{"compound": "cubic Si (100)/tetragonal MgSiAs₂ (001) interface, coincidence cell 3", "method": "r2SCAN+rVV10", "remark": "this method missed its lab check", "valence-band edge of Si above that of MgSiAs₂ [eV]": 0.57, "conduction-band edge of Si above that of MgSiAs₂ [eV]": -0.13}